DFT results

r2SCAN+rVV10 run on triclinic C10H11CdNO8 (P-1) finished: electron density of states mass = 5.5 m_e, effective density of conduction states at 300 K = 3.2e+20 per cm³, distance to the next conduction band = 0.12 eV, hole mass = 18 m_e, hole density of states mass = 15 m_e, effective density of valence states at 300 K = 1.4e+21 per cm³
DFT-r2SCAN run on tetragonal Pd2CuZn3 (P4/mmm) finished: field gradient Vzz (Pd) = 2.33 ×10²¹ V/m², field gradient's asymmetry (Pd) = 0.00, quadrupole coupling size (Pd) = 37.2 MHz, highest NQR line (Pd) = 11.2 MHz, field gradient Vzz (Cu) = 0.32 ×10²¹ V/m², field gradient's asymmetry (Cu) = 0.00
DFT-r2SCAN run on orthorhombic Ti5Ga2As (Amm2) finished: field gradient Vzz (As) = 6.90 ×10²¹ V/m², field gradient's asymmetry (As) = 0.71, quadrupole coupling size (As) = 51.9 MHz, highest NQR line (As) = 28.0 MHz
DFT-r2SCAN run on orthorhombic LaFe5Al7 (Imm2) finished: net magnetic moment = 0.87 μB per atom [experiment: LaFe5Al7 (phase not stated): saturation moment per atom 0.415 μB (iron magnetization per formula unit)]
r2SCAN+rVV10 run on monoclinic KCuScSe3 (P2_1/m) finished: colour CIELAB (L*) = 50, colour CIELAB (a*) = -4, colour CIELAB (b*) = -10, colour CIELAB (C*) = 11
r2SCAN+U run on orthorhombic K2CuCl2F2 (Cmce) finished: volume = 20.1 Å³ per atom
r2SCAN shifted to the HSE06 gap run on triclinic AgBi6O4(AsO4)4 (P-1) finished: refractive index at long wavelengths = 2.13, electronic permittivity = 4.55, refractive index at 589 nm = 2.41, birefringence at long wavelengths = 0.076, birefringence at 589 nm = 0.279, onset of direct absorption at 1 per μm = 2.05 eV
r2SCAN+U run on monoclinic CoAlTeO6 (C2/c) finished: gap slope with pressure = 16.0 meV/GPa, calculated gap slope with log volume = -2.95 eV, calculated least direct gap slope with log volume = -2.95 eV, log moment slope with log volume = -0.04, hydrostatic bulk modulus = 184 GPa
DFT-r2SCAN run on tetragonal Ba5Rh2Ag (I4/mcm) finished: permittivity at 633 nm (ε1) = -0.66, permittivity at 633 nm (ε2) = 18
DFT-r2SCAN run on tetragonal Mg4Pd3Sn8 (P-4m2) finished: states at Fermi level with spin-orbit coupling = 0.43 per eV per atom
DFT-r2SCAN run on tetragonal Sc3As2Te (I4/mmm) (remark: metallic, and in good metals electrons carry most of the heat) finished: electronic thermal conductivity by Wiedemann Franz at 300 K = 34 W/(m K), bulk over shear modulus = 1.50, longitudinal sound speed = 5.50 km/s, transverse sound speed = 3.27 km/s, mean sound speed = 3.62 km/s, Debye temperature = 384 K, minimum lattice thermal conductivity = 0.85 W/(m K)
DFT-r2SCAN run on tetragonal MgNbAu2 (P4/mmm) finished: volume = 17.4 Å³ per atom
DFT-r2SCAN run on orthorhombic Y2Co2In (Immm) finished: plasma frequency = 3.33 eV, rms Fermi velocity = 3.32 ×10⁵ m/s, resistivity times mean free path = 17.4 ×10⁻¹⁶ Ω m², lowest plasma frequency = 3.10 eV, highest plasma frequency = 3.66 eV, resistivity times mean free path along best axis = 16.6 ×10⁻¹⁶ Ω m²
DFT-r2SCAN run on hexagonal Ti2IrPdAl2 (P-6m2) finished: electrons per atom (filled shells, Al 3p) = 2.4, band centre from the Fermi level (filled shells, Al 3p) = -3.45 eV
DFT-r2SCAN run on monoclinic La8IrGa2 (C2/m) finished: unscreened plasma energy of free electrons = 2.21 eV, least unscreened plasma energy over polarisations = 2.06 eV, lowest plasmon = 11.42 eV, plasmonic quality −ε1/ε2 at 633 nm = 0.25, sunlight absorbed by an opaque piece = 37 %, daylight through a 10 nm film = 19 %
DFT-r2SCAN run on rhombohedral La3GdHf4O14 (R-3m) finished: mean electron effective mass = 13.00 electron masses
r2SCAN+rVV10 shifted to the HSE06 gap run on monoclinic HgCdTe2 (Cm) finished: calculated onset above band gap = 0.06 eV, onset of direct absorption at 10 per μm = 2.29 eV, direct absorption at 589 nm = 8.6 per μm, efficiency of an ideal solar cell 0.5 μm thick by direct absorption = 22.6 %
DFT-r2SCAN run on monoclinic MgTi6S12 (C2/m) finished: plasma frequency = 2.28 eV, rms Fermi velocity = 2.89 ×10⁵ m/s, resistivity times mean free path = 29.0 ×10⁻¹⁶ Ω m², lowest plasma frequency = 0.91 eV, highest plasma frequency = 2.84 eV, resistivity times mean free path along best axis = 19.2 ×10⁻¹⁶ Ω m²
DFT-r2SCAN run on tetragonal Zr2Ir4GaSi3 (P-4m2) finished: reflectance (450 nm) = 49 %, reflectance (550 nm) = 48 %, reflectance (633 nm) = 45 %, reflectance (650 nm) = 45 %
r2SCAN+rVV10 run on hexagonal RbY2InSe4 (P-6m2) finished: gap slope with pressure = -114 meV/GPa, calculated gap slope with log volume = 4.78 eV, calculated least direct gap slope with log volume = 4.58 eV, hydrostatic bulk modulus = 42.1 GPa
r2SCAN+U run on monoclinic K2Ce2CoO6 (C2/m) finished: magnetisation = 0.18 T
r2SCAN+U shifted to the HSE06 gap run on TlFe3(CO3)4 (C2) finished: refractive index at long wavelengths = 2.01, electronic permittivity = 4.04, refractive index at 589 nm = 2.05, birefringence at long wavelengths = 0.215, birefringence at 589 nm = 0.551, onset of direct absorption at 1 per μm = 0.89 eV
DFT-r2SCAN run on tetragonal ScIr2Ga (P4/mmm) finished: bulk modulus = 208 GPa
r2SCAN+rVV10 shifted to the HSE06 gap run on monoclinic Sr2Mg2Bi3 (C2/m) finished: refractive index at long wavelengths = 3.49, electronic permittivity = 12.2, refractive index at 589 nm = 3.83, birefringence at long wavelengths = 0.393, birefringence at 589 nm = 0.298, onset of direct absorption at 1 per μm = 0.84 eV
DFT-r2SCAN run on monoclinic Mg2HfTa3N6 (C2/m) finished: quadrupole coupling size (Hf) = 626 MHz, highest NQR line (Hf) = 132 MHz
r2SCAN shifted to the HSE06 gap run on monoclinic RbPbAsO4 (P2_1/m) finished: refractive index at 589 nm (nearly perpendicular to the ab plane) = 1.80, refractive index at 589 nm (along b) = 1.83, refractive index at 589 nm (at 6° from a) = 1.85
r2SCAN+rVV10 run on orthorhombic HgAuUTe3 (Cmcm) finished: nearest neighbours (Au–Te) = 2.73 Å, nearest neighbours (U–Te) = 3.07 Å, nearest neighbours (Hg–Te) = 3.13 Å
DFT-HSE06 run on Mn3PtO8 (R-3m) finished: calculated least direct gap = 2.61 eV, calculated band gap with spin-orbit coupling = 2.50 eV
DFT-r2SCAN run on KBePaS4 (P21/m) finished: energy above hull = 43 meV/atom, cohesive energy = 4.87 eV/atom, density = 4.21 g/cm³, formation energy with spin-orbit coupling = -1.612 eV/atom
r2SCAN+rVV10 run on triclinic C5H9NS2 (P-1) finished: hole mass (at 14° from [1−10]) = 3.4 m_e, hole mass (at 14° from the normal to the ab plane) = 6.9 m_e, hole mass (at 15° from [110]) = 13 m_e
r2SCAN+rVV10 run on tetragonal MgBeSn2As4 (I-4) finished: mean electron effective mass = 0.20 electron masses
DFT-HSE06 run on monoclinic Cs2YNpSe4 (P2/m) finished: calculated least direct gap = 1.60 eV